Calculated properties

We ran rev-vdW-DF2 on r2SCAN+rVV10 geometries on one NO molecule in amorphous SiO2 with one OH group to six Si (modelled as Si36O75H6) (at one cell's lowest site, centred 3.19 Å from the nearest atom of the undisturbed glass, closest contact N to O 2.99 Å) (remark: not checked against measurements; the glass is a bond-switching model; the search can miss sites where the gas takes an electron or reacts) and found that its E_sol (vs. free gas, < 0 if bound) is -0.31 eV. When Reᵢ in AlTa₂C (space group P6₃/mmc) is calculated with optB86b-vdW on r2SCAN geometries (remark: not checked against measurements), the solution energy of Re relative to bulk Re is 2.23 eV. We ran rev-vdW-DF2 on r2SCAN+rVV10 geometries on one triplet O2 molecule in glassy La₂Si₂O₇ (at one cell's lowest site, centred 2.67 Å from the nearest atom of the undisturbed glass, closest contact O to O 2.65 Å) (remark: not checked against measurements; a learned potential made the glass; the search can miss sites where the gas takes an electron or reacts) and found that its E_sol (vs. free gas, < 0 if bound) is 0.00 eV. When Hf on Ni's site in Ni3Si (space group Pm-3m) is calculated with PBEsol on r2SCAN geometries (remark: not checked against measurements), the solution energy of Hf relative to bulk Hf and bulk Ni is 0.81 eV. We ran PBEsol on rescaled r2SCAN geometries on argon trapped by the platinum vacancy in Al₂Pt (space group Fm3̄m) (Ar next to 8 Al, including the vacancy's formation, Ar taken from Ar gas, removed Pt referred to the pure element) (remark: not checked against measurements) and found that its solution energy E_sol excluding zero-point energy is 6.28 eV and its solution energy with zero-point vibrational energy (ZPVE) evaluated at the r2SCAN level is 6.30 eV. We ran r2SCAN+rVV10 on r2SCAN geometries on Mg dissolved interstitially in a-SiCN:H with 21% H (charge 0, mean over cells' lowest sites) (remark: not checked against measurements; the glass is a bond-switching model; the guest binds to a flaw of the glass in some cells; the glass settled further in some cells) and found that its solution energy referenced to bulk Mg is -1.44 eV and its dissolution energy with respect to a free Mg atom is -3.26 eV. We ran DD-PBE0 on r2SCAN geometries on an excess Mo atom in non-crystalline La₂Si₂O₇ (charge +4, Fermi level at mid-gap, mean over cells' lowest sites) (remark: not checked against measurements; a learned potential made the glass) and found that its dissolution energy with respect to a free Mo atom is -5.94 eV. We ran DFT (r2SCAN) on C trapped at a vacancy of N in Nb2N (space group P-31m) (the lowest of the inequivalent N sites, C next to 6 Nb, including the vacancy's formation, C taken from diamond, removed N referred to the pure element) (remark: not checked against measurements) and found that its solution energy E_sol excluding zero-point energy is 1.08 eV. When an extra Ag atom in fluorosilicate glass (SiOF) with 7% F (charge -1, Fermi level at mid-gap, mean over cells' lowest sites) is calculated with PBEsol on r2SCAN geometries (remark: not checked against measurements; the glass is a bond-switching model), the solution energy referenced to bulk Ag is 4.63 eV and the dissolution energy with respect to a free Ag atom is 1.54 eV. When an extra W atom in amorphous SiOₓ with x = 1.5 (charge +1, Fermi level at mid-gap, mean over cells' lowest sites) is calculated with r2SCAN+rVV10 on r2SCAN geometries (remark: not checked against measurements; the glass is a bond-switching model), the solution energy referenced to bulk W is 5.27 eV and the dissolution energy with respect to a free W atom is -3.08 eV. When Mg on Ti's site in TiSi (space group Pnma) (rich limits set by the pure elements or spontaneous vacancies, ignoring other compounds) is calculated with PBEsol on r2SCAN geometries (remark: not checked against measurements), the Mg impurity formation energy in the Ti-rich limit, referenced to bulk Mg is 2.44 eV and the Mg impurity formation energy in the Si-rich limit, referenced to bulk Mg is 0.73 eV. When Clᵢ in Ti₅Si₃ (space group P6₃/mcm) (most stable site, Cl next to 6 Ti, Cl taken from HCl with release of H2) is calculated with r2SCAN+rVV10 on rescaled r2SCAN geometries (remark: not checked against measurements), the solution energy E_sol excluding zero-point energy is -1.01 eV and the solution energy with zero-point vibrational energy (ZPVE) evaluated at the r2SCAN level is -1.00 eV.